Relaxed structures from a DFT study of Cd on Al's site at the threading edge (a-type) dislocation in AlN (P63mc)

They can include metastable forms and reference structures, such as a clean host or a free molecule. Learned potentials proposed many of the starting structures, and made any amorphous part.

The defect in the dipole's cell (Al339CdN340, net moment 1 μB), relaxed in r2SCAN:
680
Lattice="26.4386 0 -0.0002 1.6211 26.9622 -0.0001 0 0 9.9566" pbc="T T T"
Al 18.095 19.365 0.007
Al 16.893 22.148 0.001
Al 19.966 22.059 0.047
N 23.608 18.877 1.703
N 8.992 9.063 1.822
N 22.22 16.215 1.837
N 20.922 19.069 1.772
N 24.175 21.842 1.838
N 18.897 0.202 1.904
N 22.166 0.155 1.901
N 25.468 0.253 1.9
N 2.355 0.419 1.898
N 15.574 0.387 1.902
N 5.678 0.592 1.899
N 12.258 0.576 1.902
N 8.969 0.668 1.902
N 20.555 2.827 1.896
N 23.789 2.83 1.896
N 0.623 2.929 1.897
N 17.307 2.913 1.899
N 3.939 3.097 1.898
N 14.004 3.092 1.901
N 7.3 3.304 1.902
N 10.651 3.306 1.903
N 18.999 5.527 1.893
N 22.178 5.481 1.891
N 25.366 5.517 1.892
N 2.152 5.639 1.897
N 15.792 5.651 1.899
N 5.447 5.855 1.906
N 12.508 5.872 1.907
N 8.985 6.251 1.933
N 20.659 8.192 1.882
N 23.724 8.18 1.881
N 17.618 8.298 1.884
N 26.779 8.268 1.882
N 3.341 8.454 1.88
N 14.634 8.485 1.882
N 6.22 8.741 1.857
N 11.766 8.765 1.857
N 22.2 10.881 1.871
N 25.187 10.929 1.872
N 19.22 10.967 1.875
N 1.696 11.111 1.875
N 16.285 11.164 1.88
N 4.6 11.363 1.871
N 13.384 11.395 1.873
N 7.494 11.618 1.858
N 10.488 11.629 1.859
N 20.732 13.616 1.861
N 23.686 13.581 1.857
N 17.826 13.844 1.877
N 26.604 13.767 1.868
N 3.071 14.016 1.874
N 14.914 14.062 1.879
N 5.997 14.232 1.871
N 8.991 14.313 1.87
N 11.985 14.252 1.873
N 25.099 16.399 1.852
N 19.35 16.506 1.873
N 1.544 16.675 1.873
N 16.443 16.737 1.881
N 4.484 16.875 1.876
N 13.497 16.907 1.88
N 7.48 16.982 1.876
N 10.499 16.992 1.878
N 26.374 19.324 1.873
N 18.06 19.397 1.888
N 2.885 19.51 1.876
N 5.914 19.629 1.881
N 15.086 19.556 1.887
N 8.981 19.68 1.883
N 12.05 19.654 1.885
N 20.076 21.974 1.866
N 27.392 22.043 1.894
N 16.906 22.135 1.901
N 4.179 22.21 1.891
N 7.374 22.31 1.891
N 10.551 22.333 1.892
N 13.722 22.273 1.895
N 22.137 24.417 1.912
N 25.507 24.535 1.905
N 2.405 24.716 1.896
N 18.752 24.658 1.905
N 15.452 24.836 1.901
N 5.7 24.878 1.895
N 8.957 24.969 1.896
N 12.195 24.955 1.898
Al 22.199 17.955 2.436
Cd 22.125 20.891 2.383
Al 18.919 2.015 2.477
Al 22.17 1.967 2.476
Al 25.443 2.052 2.476
Al 2.312 2.211 2.477
Al 15.621 2.186 2.478
Al 5.648 2.394 2.477
Al 12.295 2.383 2.478
Al 8.974 2.483 2.477
Al 20.579 4.627 2.477
Al 23.778 4.629 2.477
Al 0.564 4.722 2.478
Al 17.37 4.714 2.479
Al 3.837 4.884 2.481
Al 14.11 4.885 2.482
Al 7.194 5.094 2.502
Al 10.754 5.101 2.5
Al 19.105 7.324 2.48
Al 22.188 7.277 2.478
Al 25.279 7.313 2.479
Al 1.91 7.43 2.482
Al 16.054 7.446 2.483
Al 4.911 7.62 2.485
Al 13.069 7.638 2.486
Al 7.741 7.927 2.491
Al 10.252 7.942 2.494
Al 20.687 9.983 2.477
Al 23.707 9.97 2.476
Al 17.695 10.094 2.48
Al 26.714 10.06 2.477
Al 3.231 10.251 2.477
Al 14.755 10.287 2.479
Al 6.132 10.518 2.474
Al 11.857 10.54 2.475
Al 8.993 10.762 2.473
Al 22.201 12.659 2.47
Al 25.191 12.708 2.472
Al 19.222 12.752 2.475
Al 1.69 12.904 2.473
Al 16.304 12.964 2.477
Al 4.598 13.151 2.475
Al 13.393 13.184 2.477
Al 7.512 13.369 2.478
Al 10.475 13.379 2.479
Al 23.699 15.34 2.463
Al 20.716 15.383 2.466
Al 26.619 15.549 2.469
Al 17.832 15.64 2.477
Al 3.073 15.809 2.474
Al 14.921 15.856 2.479
Al 6.008 16.007 2.478
Al 11.977 16.026 2.48
Al 8.991 16.082 2.479
Al 25.089 18.161 2.475
Al 19.435 18.304 2.475
Al 1.471 18.471 2.472
Al 16.525 18.531 2.482
Al 4.431 18.66 2.476
Al 13.541 18.691 2.48
Al 7.459 18.763 2.477
Al 10.508 18.773 2.479
Al 25.837 21.064 2.455
Al 18.456 21.157 2.467
Al 2.619 21.281 2.467
Al 15.27 21.336 2.477
Al 5.804 21.411 2.472
Al 12.117 21.439 2.477
Al 8.967 21.464 2.475
Al 23.88 23.602 2.465
Al 20.376 23.713 2.469
Al 27.229 23.822 2.469
Al 17.052 23.924 2.476
Al 4.091 23.993 2.472
Al 7.347 24.099 2.474
Al 10.57 24.124 2.476
Al 13.792 24.064 2.477
Al 22.149 26.263 2.473
Al 25.46 26.337 2.475
Al 2.349 26.505 2.475
Al 18.816 26.452 2.477
Al 15.499 26.634 2.477
Al 5.669 26.671 2.474
Al 8.956 26.769 2.475
Al 12.216 26.757 2.476
N 7.71 7.839 4.344
N 10.283 7.847 4.345
N 8.995 10.732 4.33
N 23.712 15.315 4.334
N 20.702 15.358 4.341
N 22.219 17.907 4.291
N 25.034 18.156 4.333
N 18.916 2.035 4.388
N 22.17 1.986 4.387
N 25.444 2.074 4.386
N 2.314 2.239 4.387
N 15.62 2.209 4.389
N 5.653 2.422 4.392
N 12.291 2.407 4.393
N 8.975 2.505 4.393
N 20.58 4.638 4.381
N 23.778 4.642 4.381
N 0.561 4.739 4.382
N 17.374 4.727 4.384
N 3.833 4.906 4.387
N 14.115 4.902 4.389
N 7.213 5.128 4.395
N 10.742 5.13 4.396
N 19.11 7.32 4.372
N 22.188 7.278 4.372
N 25.275 7.313 4.371
N 1.897 7.423 4.369
N 16.069 7.435 4.372
N 4.88 7.596 4.364
N 13.102 7.611 4.365
N 20.684 9.973 4.365
N 23.709 9.961 4.363
N 26.72 10.047 4.364
N 17.689 10.078 4.368
N 3.237 10.231 4.365
N 14.751 10.266 4.368
N 6.137 10.489 4.355
N 11.854 10.51 4.356
N 22.199 12.645 4.354
N 19.208 12.733 4.36
N 25.204 12.691 4.355
N 1.705 12.885 4.362
N 16.293 12.945 4.368
N 4.614 13.129 4.362
N 13.381 13.162 4.365
N 7.521 13.349 4.353
N 10.469 13.359 4.354
N 26.625 15.534 4.352
N 17.831 15.631 4.367
N 3.084 15.789 4.364
N 14.915 15.838 4.37
N 6.017 15.992 4.363
N 11.971 16.012 4.366
N 8.993 16.071 4.363
N 19.476 18.317 4.367
N 1.452 18.45 4.362
N 16.542 18.52 4.377
N 4.425 18.651 4.37
N 13.546 18.684 4.376
N 7.458 18.759 4.371
N 10.51 18.769 4.373
N 25.782 21.062 4.395
N 18.482 21.168 4.39
N 2.599 21.286 4.384
N 15.285 21.341 4.388
N 5.798 21.42 4.381
N 12.123 21.445 4.383
N 8.967 21.472 4.38
N 23.837 23.617 4.396
N 20.394 23.724 4.39
N 27.217 23.846 4.387
N 17.058 23.942 4.394
N 4.088 24.016 4.385
N 7.348 24.118 4.384
N 10.572 24.139 4.385
N 13.796 24.079 4.389
N 22.143 26.284 4.394
N 25.455 26.355 4.391
N 2.35 26.534 4.387
N 18.817 26.473 4.391
N 5.672 26.699 4.388
N 15.498 26.658 4.391
N 8.959 26.791 4.388
N 12.216 26.777 4.39
N 22.429 20.636 4.752
Al 5.434 5.864 4.941
Al 12.522 5.879 4.941
Al 8.987 6.308 4.862
Al 8.993 9.005 4.943
Al 22.219 16.201 4.934
Al 18.895 0.231 4.966
Al 22.169 0.18 4.965
Al 25.469 0.278 4.964
Al 2.356 0.448 4.964
Al 15.571 0.414 4.967
Al 5.679 0.616 4.963
Al 12.256 0.599 4.965
Al 8.969 0.688 4.963
Al 20.556 2.846 4.964
Al 17.307 2.936 4.963
Al 23.791 2.851 4.963
Al 0.623 2.954 4.963
Al 3.938 3.123 4.961
Al 14.004 3.116 4.962
Al 7.3 3.332 4.955
Al 10.65 3.331 4.955
Al 19.004 5.536 4.962
Al 22.18 5.492 4.962
Al 25.363 5.53 4.961
Al 2.143 5.652 4.957
Al 15.803 5.661 4.958
Al 20.66 8.191 4.964
Al 23.723 8.18 4.964
Al 17.622 8.29 4.966
Al 26.777 8.263 4.964
Al 3.336 8.44 4.965
Al 14.641 8.469 4.966
Al 6.224 8.707 4.957
Al 11.762 8.728 4.957
Al 22.199 10.873 4.964
Al 25.194 10.918 4.964
Al 19.214 10.955 4.966
Al 1.706 11.094 4.964
Al 16.278 11.146 4.966
Al 4.613 11.34 4.963
Al 13.373 11.372 4.965
Al 7.506 11.589 4.962
Al 10.478 11.599 4.963
Al 20.724 13.603 4.962
Al 23.691 13.566 4.96
Al 26.618 13.75 4.961
Al 17.818 13.829 4.965
Al 3.087 13.994 4.963
Al 14.901 14.04 4.968
Al 6.011 14.212 4.965
Al 11.974 14.232 4.967
Al 8.992 14.297 4.965
Al 25.096 16.38 4.953
Al 19.367 16.502 4.961
Al 1.55 16.654 4.963
Al 16.443 16.718 4.972
Al 4.49 16.859 4.967
Al 13.492 16.889 4.972
Al 7.482 16.972 4.968
Al 10.497 16.981 4.969
Al 23.523 18.983 4.973
Al 21.044 19.12 5.026
Al 26.33 19.3 4.964
Al 18.102 19.375 4.982
Al 2.861 19.496 4.97
Al 15.101 19.543 4.977
Al 5.906 19.626 4.969
Al 12.054 19.649 4.972
Al 8.98 19.678 4.97
Al 23.992 21.806 5.012
Al 16.911 22.148 4.981
Al 27.356 22.053 4.966
Al 4.167 22.221 4.967
Al 7.371 22.321 4.967
Al 10.551 22.341 4.969
Al 13.727 22.28 4.971
Al 22.142 24.456 4.969
Al 25.496 24.544 4.965
Al 2.4 24.739 4.966
Al 18.747 24.684 4.978
Al 5.699 24.9 4.966
Al 15.45 24.857 4.971
Al 8.957 24.987 4.966
Al 12.194 24.972 4.967
Al 20.034 22.031 5.091
N 6.22 8.741 6.835
N 11.766 8.765 6.836
N 8.992 9.063 6.8
N 22.2 10.879 6.849
N 25.188 10.926 6.849
N 4.6 11.363 6.85
N 7.494 11.618 6.836
N 10.488 11.629 6.837
N 20.732 13.613 6.84
N 23.688 13.574 6.835
N 26.607 13.762 6.846
N 5.997 14.232 6.849
N 8.991 14.313 6.848
N 22.222 16.192 6.79
N 25.102 16.382 6.826
N 19.367 16.522 6.848
N 23.592 18.97 6.824
N 26.372 19.315 6.839
N 18.897 0.206 6.882
N 22.165 0.155 6.88
N 25.466 0.25 6.878
N 2.354 0.418 6.876
N 15.573 0.389 6.88
N 5.677 0.592 6.878
N 12.258 0.576 6.88
N 8.969 0.668 6.88
N 20.555 2.828 6.875
N 23.789 2.83 6.874
N 0.622 2.928 6.875
N 17.307 2.914 6.878
N 3.939 3.096 6.877
N 14.003 3.093 6.879
N 7.3 3.304 6.88
N 10.651 3.306 6.881
N 18.999 5.527 6.872
N 22.179 5.481 6.869
N 25.366 5.517 6.87
N 2.152 5.638 6.875
N 15.792 5.651 6.878
N 5.447 5.854 6.884
N 12.507 5.872 6.886
N 8.985 6.251 6.911
N 20.659 8.192 6.861
N 23.724 8.18 6.86
N 17.618 8.298 6.862
N 26.779 8.267 6.86
N 3.342 8.453 6.858
N 14.634 8.486 6.86
N 19.22 10.967 6.853
N 1.697 11.109 6.853
N 16.286 11.166 6.858
N 13.384 11.396 6.851
N 17.829 13.85 6.856
N 3.072 14.015 6.852
N 14.915 14.063 6.857
N 11.986 14.253 6.851
N 1.544 16.673 6.852
N 16.448 16.74 6.86
N 4.484 16.875 6.854
N 13.499 16.906 6.859
N 7.48 16.982 6.855
N 10.5 16.992 6.856
N 20.996 19.166 6.88
N 18.073 19.4 6.858
N 2.881 19.508 6.855
N 5.913 19.629 6.859
N 15.091 19.555 6.866
N 8.982 19.679 6.861
N 12.051 19.653 6.864
N 24.072 21.8 6.912
N 20.068 21.97 6.893
N 27.38 22.041 6.869
N 16.901 22.135 6.879
N 4.176 22.209 6.868
N 7.373 22.31 6.869
N 10.55 22.333 6.87
N 13.721 22.273 6.873
N 22.132 24.426 6.89
N 25.496 24.523 6.881
N 2.401 24.713 6.875
N 18.752 24.663 6.885
N 15.452 24.836 6.88
N 5.699 24.877 6.874
N 8.957 24.969 6.875
N 12.195 24.955 6.877
Al 22.569 20.516 7.294
Al 22.201 12.656 7.448
Al 25.193 12.705 7.449
Al 23.703 15.331 7.438
Al 20.719 15.379 7.443
Al 26.618 15.545 7.447
Al 22.228 17.904 7.412
Al 25.072 18.149 7.427
Al 19.465 18.329 7.443
Al 25.832 21.051 7.432
Al 18.463 21.164 7.439
Al 2.615 21.279 7.444
Al 20.381 23.695 7.449
Al 27.222 23.819 7.448
Al 18.919 2.017 7.455
Al 22.17 1.967 7.454
Al 25.442 2.05 7.454
Al 2.312 2.21 7.455
Al 15.62 2.187 7.456
Al 5.648 2.394 7.456
Al 12.295 2.383 7.456
Al 8.974 2.483 7.456
Al 20.579 4.627 7.456
Al 23.778 4.628 7.455
Al 0.564 4.721 7.457
Al 17.37 4.714 7.457
Al 3.837 4.884 7.459
Al 14.109 4.885 7.46
Al 7.194 5.094 7.48
Al 10.754 5.101 7.478
Al 19.105 7.324 7.459
Al 22.188 7.277 7.457
Al 25.279 7.312 7.457
Al 1.91 7.429 7.461
Al 16.054 7.447 7.462
Al 4.911 7.62 7.463
Al 13.069 7.639 7.464
Al 7.742 7.927 7.469
Al 10.253 7.943 7.472
Al 20.687 9.982 7.455
Al 23.707 9.969 7.454
Al 17.695 10.095 7.458
Al 26.714 10.059 7.455
Al 3.232 10.25 7.456
Al 14.755 10.288 7.457
Al 6.132 10.517 7.452
Al 11.857 10.54 7.454
Al 8.994 10.762 7.451
Al 19.222 12.752 7.453
Al 1.691 12.902 7.452
Al 16.307 12.967 7.455
Al 4.599 13.151 7.453
Al 13.394 13.184 7.456
Al 7.512 13.369 7.456
Al 10.475 13.379 7.457
Al 17.843 15.65 7.453
Al 3.073 15.808 7.453
Al 14.925 15.857 7.458
Al 6.008 16.007 7.456
Al 11.978 16.027 7.458
Al 8.992 16.082 7.457
Al 1.465 18.468 7.453
Al 16.537 18.534 7.46
Al 4.429 18.659 7.454
Al 13.544 18.691 7.458
Al 7.459 18.763 7.455
Al 10.509 18.773 7.457
Al 15.269 21.337 7.453
Al 5.803 21.411 7.45
Al 12.117 21.438 7.454
Al 8.966 21.464 7.453
Al 23.855 23.601 7.453
Al 17.055 23.923 7.451
Al 4.089 23.992 7.45
Al 7.346 24.098 7.452
Al 10.57 24.123 7.454
Al 13.793 24.063 7.454
Al 22.145 26.264 7.452
Al 25.456 26.329 7.452
Al 2.348 26.503 7.453
Al 18.816 26.453 7.453
Al 15.499 26.635 7.454
Al 5.669 26.67 7.453
Al 8.956 26.768 7.453
Al 12.216 26.757 7.454
N 22.188 7.277 9.35
N 25.275 7.312 9.349
N 1.897 7.422 9.347
N 16.068 7.435 9.35
N 4.881 7.596 9.342
N 13.101 7.611 9.343
N 7.71 7.839 9.322
N 10.283 7.847 9.323
N 20.684 9.971 9.343
N 23.709 9.96 9.342
N 26.721 10.045 9.342
N 17.688 10.076 9.346
N 3.238 10.23 9.343
N 14.75 10.265 9.346
N 6.137 10.489 9.333
N 11.854 10.51 9.335
N 8.995 10.732 9.309
N 22.199 12.64 9.333
N 19.206 12.729 9.338
N 25.206 12.687 9.333
N 1.707 12.882 9.34
N 16.291 12.943 9.346
N 4.614 13.129 9.341
N 13.38 13.162 9.343
N 7.522 13.349 9.332
N 10.468 13.359 9.332
N 20.701 15.348 9.323
N 23.714 15.305 9.315
N 26.628 15.528 9.333
N 17.826 15.624 9.342
N 3.085 15.788 9.342
N 14.912 15.837 9.348
N 6.017 15.992 9.341
N 11.97 16.012 9.344
N 8.992 16.071 9.341
N 22.224 17.846 9.253
N 25.066 18.133 9.292
N 19.44 18.289 9.321
N 1.46 18.449 9.344
N 4.429 18.651 9.348
N 7.459 18.759 9.349
N 22.568 20.587 9.291
N 18.916 2.036 9.367
N 22.171 1.987 9.366
N 25.444 2.075 9.364
N 2.314 2.239 9.365
N 15.619 2.211 9.367
N 5.653 2.422 9.37
N 12.291 2.408 9.372
N 8.975 2.506 9.371
N 20.58 4.638 9.36
N 23.778 4.642 9.359
N 0.561 4.739 9.36
N 17.374 4.727 9.362
N 3.833 4.906 9.365
N 14.114 4.903 9.367
N 7.213 5.128 9.373
N 10.741 5.13 9.374
N 19.109 7.32 9.351
N 16.535 18.519 9.355
N 13.543 18.683 9.353
N 10.509 18.769 9.351
N 25.819 21.049 9.355
N 18.448 21.159 9.368
N 2.607 21.287 9.36
N 15.275 21.341 9.366
N 5.8 21.42 9.358
N 12.12 21.445 9.361
N 8.967 21.472 9.358
N 23.842 23.634 9.373
N 20.384 23.748 9.372
N 27.218 23.844 9.366
N 17.056 23.942 9.373
N 4.089 24.016 9.363
N 7.348 24.118 9.363
N 10.572 24.139 9.363
N 13.795 24.08 9.367
N 22.142 26.287 9.375
N 25.457 26.357 9.368
N 2.35 26.534 9.365
N 18.814 26.482 9.369
N 5.673 26.699 9.366
N 15.497 26.659 9.37
N 8.959 26.791 9.366
N 12.215 26.778 9.368
Al 8.987 6.308 9.841
Al 23.532 18.987 9.803
Al 18.895 0.233 9.943
Al 22.171 0.181 9.941
Al 25.47 0.279 9.942
Al 2.357 0.448 9.942
Al 15.568 0.418 9.945
Al 5.679 0.617 9.941
Al 12.255 0.6 9.943
Al 8.969 0.688 9.941
Al 20.556 2.846 9.942
Al 17.307 2.937 9.941
Al 23.792 2.851 9.941
Al 0.623 2.954 9.94
Al 3.938 3.123 9.939
Al 14.003 3.117 9.94
Al 7.3 3.332 9.933
Al 10.65 3.331 9.934
Al 19.004 5.536 9.94
Al 22.18 5.492 9.941
Al 25.363 5.53 9.939
Al 2.143 5.651 9.936
Al 15.803 5.661 9.936
Al 5.434 5.864 9.919
Al 12.522 5.879 9.919
Al 20.66 8.189 9.943
Al 23.724 8.179 9.942
Al 17.621 8.289 9.944
Al 26.777 8.262 9.942
Al 3.336 8.44 9.943
Al 14.641 8.469 9.944
Al 6.224 8.707 9.935
Al 11.762 8.728 9.936
Al 8.993 9.005 9.921
Al 22.199 10.87 9.942
Al 25.195 10.915 9.942
Al 19.213 10.952 9.944
Al 1.707 11.093 9.942
Al 16.277 11.144 9.944
Al 4.613 11.34 9.941
Al 13.373 11.371 9.943
Al 7.506 11.589 9.94
Al 10.478 11.599 9.941
Al 20.722 13.594 9.941
Al 23.694 13.559 9.938
Al 26.619 13.747 9.938
Al 17.815 13.825 9.942
Al 3.088 13.994 9.941
Al 14.9 14.039 9.945
Al 6.011 14.212 9.943
Al 11.973 14.232 9.945
Al 8.992 14.297 9.943
Al 22.221 16.175 9.937
Al 25.098 16.378 9.928
Al 19.36 16.49 9.939
Al 1.551 16.653 9.939
Al 16.441 16.715 9.948
Al 4.491 16.859 9.945
Al 13.491 16.889 9.949
Al 7.482 16.972 9.946
Al 10.496 16.981 9.947
Al 21.027 19.054 9.897
Al 26.334 19.291 9.945
Al 2.866 19.498 9.947
Al 5.907 19.626 9.947
Al 8.98 19.678 9.948
Al 24.034 21.79 9.898
Al 27.365 22.05 9.944
Al 4.17 22.222 9.945
Al 7.372 22.321 9.946
Al 10.55 22.342 9.947
Al 22.146 24.459 9.945
Al 25.497 24.547 9.944
Al 2.4 24.74 9.943
Al 5.699 24.9 9.944
Al 15.448 24.859 9.948
Al 8.957 24.987 9.944
Al 12.193 24.973 9.945
Al 15.096 19.542 9.954
Al 12.052 19.649 9.95
Al 13.722 22.281 9.95
Al 18.739 24.699 9.952
